Al2ZnGeN4 [I-42m, no. 121], free holes
functional: r2SCAN + SOC
maximum PF/τ at 300 K: 32 ×10¹⁰ W/(m K² s)
maximum PF/τ at 600 K: 75 ×10¹⁰ W/(m K² s)
maximum PF/τ at 900 K: 95 ×10¹⁰ W/(m K² s)

GeIrTe [P21/c, no. 14], free holes
functional: HSE06 + SOC
maximum PF/τ at 300 K: 18 ×10¹⁰ W/(m K² s)
maximum PF/τ at 600 K: 50 ×10¹⁰ W/(m K² s)
maximum PF/τ at 900 K: 79 ×10¹⁰ W/(m K² s)

Ca6Ge2NF [Fm-3m, no. 225], free holes
functional: r2SCAN + SOC
remark: The undoped crystal's own electrons and holes change the coefficient by 10 μV/K or more up to 10¹⁸ per cm³ at 600 K and up to 10¹⁹ at 900 K, and the second set's often at heavier doping and lower temperature too. Those values hang on the gap, and on giving electrons and holes the same relaxation time. r2SCAN usually makes a gap too narrow. HSE06 gives these bands a gap of 0.66 eV
maximum PF/τ at 300 K with a Seebeck coefficient of at least 100 μV/K in magnitude: 5.8 ×10¹⁰ W/(m K² s)
maximum PF/τ at 600 K with a Seebeck coefficient of at least 100 μV/K in magnitude: 22 ×10¹⁰ W/(m K² s)

PtAsP [P213, no. 198], conduction electrons
functional: r2SCAN + SOC
remark: The undoped crystal's own electrons and holes change the coefficient by 10 μV/K or more up to 10¹⁹ per cm³ at 900 K, and the second set's often at heavier doping and lower temperature too. Those values hang on the gap, and on giving electrons and holes the same relaxation time. r2SCAN usually makes a gap too narrow. HSE06 gives these bands a gap of 1.10 eV
maximum PF/τ at 300 K with a Seebeck coefficient of at least 100 μV/K in magnitude: 6.9 ×10¹⁰ W/(m K² s)

ZnH2C4O4 [C2/c, no. 15], free holes
functional: HSE06 + SOC
maximum PF/τ at 300 K: 11 ×10¹⁰ W/(m K² s)
maximum PF/τ at 600 K: 14 ×10¹⁰ W/(m K² s)
maximum PF/τ at 900 K: 15 ×10¹⁰ W/(m K² s)

IrGa3 [P42/mnm], holes
functional: r2SCAN + SOC
remark: The undoped crystal's own electrons and holes change the coefficient by 10 μV/K or more up to 10²⁰ per cm³ at 300 K, up to 10²⁰ at 600 K and up to 10²¹ at 900 K, and the second set's often at heavier doping and lower temperature too. Those values, of which some even have their sign reversed, hang on the gap, and on giving electrons and holes the same relaxation time. HSE06 gives these bands no gap
maximum PF/τ at 300 K: 22 ×10¹⁰ W/(m K² s)
maximum PF/τ at 600 K: 37 ×10¹⁰ W/(m K² s)
maximum PF/τ at 900 K: 33 ×10¹⁰ W/(m K² s)

cobalt triantimonide (CoSb3) [Im-3, no. 204], free holes
functional: r2SCAN + SOC
remark: The undoped crystal's own electrons and holes change the coefficient by 10 μV/K or more up to 10¹⁸ per cm³ at 600 K and up to 10¹⁹ at 900 K, and the second set's often at heavier doping and lower temperature too. Those values hang on the gap, and on giving electrons and holes the same relaxation time. HSE06 gives these bands a gap of 0.65 eV
maximum PF/τ at 300 K: 16 ×10¹⁰ W/(m K² s)
maximum PF/τ at 600 K: 29 ×10¹⁰ W/(m K² s)
maximum PF/τ at 900 K: 39 ×10¹⁰ W/(m K² s)

Na4P4O12·4H2O [P-1, no. 2], conduction electrons
functional: HSE06 + SOC
maximum PF/τ at 300 K: 3.1 ×10¹⁰ W/(m K² s)
maximum PF/τ at 600 K: 8.5 ×10¹⁰ W/(m K² s)
maximum PF/τ at 900 K: 15 ×10¹⁰ W/(m K² s)

Al2AuCuO4 [P-6m2, no. 187], conduction electrons
functional: r2SCAN + SOC
remark: The undoped crystal's own electrons and holes change the coefficient by 10 μV/K or more up to 10¹⁸ per cm³ at 900 K, and the second set's often at heavier doping and lower temperature too. Those values hang on the gap, and on giving electrons and holes the same relaxation time. r2SCAN usually makes a gap too narrow. HSE06 gives these bands a gap of 2.11 eV
maximum PF/τ at 300 K: 4.7 ×10¹⁰ W/(m K² s)
maximum PF/τ at 600 K: 12 ×10¹⁰ W/(m K² s)
maximum PF/τ at 900 K: 18 ×10¹⁰ W/(m K² s)

sinoite (disilicon dinitride oxide), free holes
functional: HSE06 + SOC
maximum PF/τ at 300 K: 7.9 ×10¹⁰ W/(m K² s)
maximum PF/τ at 600 K: 23 ×10¹⁰ W/(m K² s)
maximum PF/τ at 900 K: 36 ×10¹⁰ W/(m K² s)

C3H8CaNO7P [P21, no. 4], free holes
functional: r2SCAN + SOC
remark: The holes are so heavy that they may hop rather than move in bands, which the calculation assumes
maximum PF/τ at 300 K: 6.4 ×10¹⁰ W/(m K² s)
maximum PF/τ at 600 K: 5.5 ×10¹⁰ W/(m K² s)
maximum PF/τ at 900 K: 4.8 ×10¹⁰ W/(m K² s)

Be2CdSe3 [Fdd2, no. 43], free holes
functional: r2SCAN + SOC
maximum PF/τ at 300 K: 6.6 ×10¹⁰ W/(m K² s)
maximum PF/τ at 600 K: 17 ×10¹⁰ W/(m K² s)
maximum PF/τ at 900 K: 26 ×10¹⁰ W/(m K² s)

cubic potassium cadmium trifluoride [Pm-3m, no. 221], conduction electrons
functional: r2SCAN + SOC
maximum PF/τ at 300 K: 2.9 ×10¹⁰ W/(m K² s)
maximum PF/τ at 600 K: 8.1 ×10¹⁰ W/(m K² s)
maximum PF/τ at 900 K: 15 ×10¹⁰ W/(m K² s)

open-framework elemental silicon (Si24), conduction electrons
functional: r2SCAN + SOC
remark: The undoped crystal's own electrons and holes change the coefficient by 10 μV/K or more up to 10¹⁹ per cm³ at 900 K, and the second set's often at heavier doping and lower temperature too. Those values hang on the gap, and on giving electrons and holes the same relaxation time. r2SCAN usually makes a gap too narrow. HSE06 gives these bands a gap of 1.03 eV
maximum PF/τ at 300 K: 16 ×10¹⁰ W/(m K² s)
maximum PF/τ at 600 K: 40 ×10¹⁰ W/(m K² s)
maximum PF/τ at 900 K: 72 ×10¹⁰ W/(m K² s)

PtBaO2 [Cmcm, no. 63], conduction electrons
functional: r2SCAN + SOC
remark: The undoped crystal's own electrons and holes change the coefficient by 10 μV/K or more up to 10¹⁸ per cm³ at 900 K, and the second set's often at heavier doping and lower temperature too. Those values hang on the gap, and on giving electrons and holes the same relaxation time. r2SCAN usually makes a gap too narrow. HSE06 gives these bands a gap of 1.85 eV
maximum PF/τ at 300 K: 9.0 ×10¹⁰ W/(m K² s)
maximum PF/τ at 600 K: 22 ×10¹⁰ W/(m K² s)
maximum PF/τ at 900 K: 36 ×10¹⁰ W/(m K² s)

SrAgSeF [P4/nmm], electrons
functional: r2SCAN + SOC
maximum PF/τ at 300 K: 2.2 ×10¹⁰ W/(m K² s)
maximum PF/τ at 600 K: 5.9 ×10¹⁰ W/(m K² s)
maximum PF/τ at 900 K: 10 ×10¹⁰ W/(m K² s)

potassium barium orthophosphate (KBaPO4) [Pnma, no. 62], conduction electrons
functional: r2SCAN + SOC
maximum PF/τ at 300 K: 2.9 ×10¹⁰ W/(m K² s)
maximum PF/τ at 600 K: 8.0 ×10¹⁰ W/(m K² s)
maximum PF/τ at 900 K: 14 ×10¹⁰ W/(m K² s)

cubic perovskite rubidium magnesium trifluoride, free holes
functional: r2SCAN + SOC
maximum PF/τ at 300 K: 31 ×10¹⁰ W/(m K² s)
maximum PF/τ at 600 K: 49 ×10¹⁰ W/(m K² s)
maximum PF/τ at 900 K: 55 ×10¹⁰ W/(m K² s)

MgZnSe2 [Pna21], electrons
functional: HSE06 + SOC
maximum PF/τ at 300 K: 1.7 ×10¹⁰ W/(m K² s)
maximum PF/τ at 600 K: 4.7 ×10¹⁰ W/(m K² s)
maximum PF/τ at 900 K: 8.4 ×10¹⁰ W/(m K² s)

CuPt-type In0.5Ga0.5As, conduction electrons
functional: HSE06 + SOC
maximum PF/τ at 600 K with a Seebeck coefficient of at least 100 μV/K in magnitude: 2.2 ×10¹⁰ W/(m K² s)
maximum PF/τ at 900 K with a Seebeck coefficient of at least 100 μV/K in magnitude: 4.5 ×10¹⁰ W/(m K² s)

Cu2InAlSe2S2 [P1], holes
functional: HSE06 + SOC
maximum PF/τ at 300 K with a Seebeck coefficient of at least 100 μV/K in magnitude: 15 ×10¹⁰ W/(m K² s)

MgAgAs-type NiLuSb, free holes
functional: HSE06 + SOC
maximum PF/τ at 300 K with a Seebeck coefficient of at least 100 μV/K in magnitude: 5.9 ×10¹⁰ W/(m K² s)

double perovskite TiCa2SiO6, free holes
functional: r2SCAN + SOC
maximum PF/τ at 300 K: 30 ×10¹⁰ W/(m K² s)
maximum PF/τ at 600 K: 68 ×10¹⁰ W/(m K² s)
maximum PF/τ at 900 K: 95 ×10¹⁰ W/(m K² s)

FeSi2 [Cmce], electrons
functional: r2SCAN + SOC
remark: The undoped crystal's own electrons and holes change the coefficient by 10 μV/K or more up to 10¹⁸ per cm³ at 600 K and up to 10¹⁹ at 900 K, and the second set's often at heavier doping and lower temperature too. Those values, of which some even have their sign reversed, hang on the gap, and on giving electrons and holes the same relaxation time. HSE06 gives these bands a gap of 1.60 eV
maximum PF/τ at 300 K: 18 ×10¹⁰ W/(m K² s)
maximum PF/τ at 600 K: 31 ×10¹⁰ W/(m K² s)
maximum PF/τ at 900 K: 35 ×10¹⁰ W/(m K² s)